Computed values

1. amorphous In-Zn oxide (In:Zn = 5:1), In atom (bonded to 5 O at 2.05 to 2.38 Å), defect-free, quenched sample 7: HSE06 on r²SCAN geometries (remark: such values missed their lab check, which had only other elements; a learned potential made the glass) quadrupole coupling C_Q of ¹¹⁵In -219 MHz
2. pristine (010) facet of β-phase Ga2O3, surface Ga atom (bonded to 3 O, and to Cl of the adsorbate; 0.1 Å below the adsorbate-free surface's top heavy atom) beside reacted Cl2 (split into Cl (on O) and Cl (on Ga)), 0.73 nm⁻² coverage: PBEsol ΔSCF on r²SCAN+rVV10 geometries (remark: its lab check passed, but had no case like this; the surface is metastable, as it has a lower form; its calibration, in a metal, may not carry over; other products may be lower) core-level Ga 2p3/2 binding energy (from the vacuum level of the adsorbate-free surface, calibrated to one measured line) 1123.12 eV
3. H-covered Si(110) with one adatom bound to each topmost Si, etch step (*Si)(*SiH)2Si(OH) + H2O2(g) → (*Si)(*SiH)Si(OH)2 + *SiH(OH) (H2O2 breaking the Si-Si chain bond), periodic slab with a lateral area of 1.25 nm²: r²SCAN+rVV10 length of the new Si-O bond in the product (shorter of two) 1.65 Å, length of the new Si-O bond in the product (longer of two) 1.68 Å
4. La atom dissolved interstitially in amorphous Na2Si2O5, EF at midgap: PBEsol on r²SCAN geometries (remark: not checked against measurements; a learned potential made the glass) most stable charge state 3 e
5. reaction Rh(EtCp)(cod)* → Rh(EtCp)* + cod* on Rh(111) precovered with 1.3 (EtCp) per nm², 1.57 nm² cell, cod: 1,5-cyclooctadiene: harmonic transition-state theory on optB88-vdW//rev-vdW-DF2 (remark: the same calculation in rev-vdW-DF2 missed its lab check on clean surfaces' barriers; DFT didn't follow the whole path; may be too fast, as any rise to the separated fragments isn't counted) log10 of the forward rate constant in s⁻¹ (200 °C) -0.2, log10 of the forward rate constant in s⁻¹ (300 °C) 2.2, log10 of the forward rate constant in s⁻¹ (400 °C) 3.9
6. gas-phase dissociative ionization e⁻ + Pt(CO)3(py) → Pt(CO)2(py) + CO⁺ + 2 e⁻, py: pyridine: B2GP-PLYP-D3(BJ)//ωB97X-D3(BJ) (remark: not checked against measurements) thermochemical threshold energy at 0 K 14.74 eV
7. Na solute at the Σ3 (111)[1-10] STGB in fcc Cu, 1 solute atom per 0.66 nm²: DFT (PBEsol) (remark: only its sign in r2SCAN was checked against measurements) Rice-Wang change in the work of separation per solute atom (negative if embrittling) (solute left where the cleavage finds it) -2.05 eV
8. Mo1 P1 in P-6m2, No. 187, B bound to the P vacancy: r²SCAN+rVV10 on rescaled r²SCAN geometries (remark: not checked against measurements) log10 of the vacancies per host atom needed to trap half of the B (100 °C) -61.2, log10 of the vacancies per host atom needed to trap half of the B (400 °C) -34.1, log10 of the vacancies per host atom needed to trap half of the B (800 °C) -21.5
9. amorphous In-Ga-Zn oxide (In:Ga:Zn = 2:1:1), O atom (bonded to 2 In and 2 Zn; 3.87 Å from the defect) at an O vacancy holding one H (charge -1; as H on metal; the missing O was bonded to 1 Ga and 2 Zn; nearest metals Zn at 1.6 Å, Ga at 1.6 Å, Zn at 2.6 Å, Zn at 2.7 Å and Zn at 3.4 Å): LAK on r²SCAN geometries (remark: such values missed their lab check; a learned potential made the glass; it may ionize in a larger cell; metals trap two of the electrons, and in HSE06 such forms are almost never as stable as charge +1) quadrupole coupling C_Q of ¹⁷O 1.95 MHz
10. monoclinic HfO2 in P21/c, No. 14, pair made of scandium substituting for hafnium and tin substituting for hafnium, charge 0, spin 1/2, about C1 symmetry, nucleus: O with 3 Hf at 2.03 to 2.16 Å, 2.78 Å from the atom with the most spin: hybrid DFT (HSE06) isotropic ¹⁷O hyperfine coupling a -7.83 MHz, axial ¹⁷O hyperfine coupling b (A∥ = a + 2b) -8.43 MHz, quadrupole coupling eQVzz/h of ¹⁷O -1.18 MHz, field-gradient asymmetry η 0.55, net spin on the atom (in its Voronoi cell) 0.047 electrons, net s spin on the atom (in its PAW sphere) 0.001 electrons
11. gas-phase ligand transfer SiH2(CH3)N(CH3)2 + AlH3 → SiH3N(CH3)2 + AlH2(CH3): transition-state theory with Eckart tunneling on PBE0-D3(BJ)//ωB97X-D3(BJ) (remark: not checked against measurements) log10 of the rate constant in cm³ molecule⁻¹ s⁻¹ (100 °C, high-pressure limit) -20.5, log10 of the rate constant in cm³ molecule⁻¹ s⁻¹ (200 °C, high-pressure limit) -19.2, log10 of the rate constant in cm³ molecule⁻¹ s⁻¹ (300 °C, high-pressure limit) -18.3, log10 of the rate constant in cm³ molecule⁻¹ s⁻¹ (400 °C, high-pressure limit) -17.7
12. Ga-doped tetragonal (P42/nmc) ZrO2 with Ga on 6.25% of cation sites and compensating vacancies on 1.56% of O sites, epitaxially strained to the (001) plane of the polar phase at -3% biaxial strain, in its own lowest-energy orientation, single Zr30Ga2O63 SQS: r²SCAN+rVV10 effective coordination number of O 3.1
13. ZrO2, polar orthorhombic phase (Pca21), (011) film, -1% biaxial strain, homogeneous switching via the tetragonal phase: DFT (PBEsol) (remark: the same calculation in r2SCAN+rVV10 missed its lab check; real films switch at far lower fields) intrinsic coercive field from the path's steepest slope (forward) 10.7 MV/cm, intrinsic coercive field from the path's steepest slope (backward) 10.3 MV/cm
14. A-La2O3, pair made of germanium substituting for lanthanum and the oxygen self-interstitial, charge -1, on the O site with 4 La at 2.37 to 2.45 Å, atom: Ge with 4 O at 1.74 to 1.80 Å, part of the defect: DFT (r2SCAN) Bader charge of Ge (ground state) 2.38 e
15. HCl-adsorbed α-quartz SiO2(0001) (2.8 molecules/nm², initially bare with Si–O–Si termination), lateral cell area of 1.44 nm²: r²SCAN+rVV10 (remark: a rebuilt layer, which a real surface needn't reach) shift of the vacuum level from the unmodified surface (against the potential deep in the slab) -0.22 eV
16. Si0.5Ge0.5(100) with all dimers as OH–Si–Ge–H, alternating in orientation along the row, O atom (in O3Ru; bonded to Ru, and to Si of the surface) of reacted RuO4 (split into O2Ru (on Ge and Si), O (on Si) and O (on Ge and Si)), 0.82 nm⁻² coverage: r²SCAN+rVV10 (remark: one random arrangement of the alloy; other products may be lower) bond length O-Ru 1.96 Å, bond length O-Si (to the surface) 1.62 Å, height above the adsorbate-free surface's top heavy atom 0.1 Å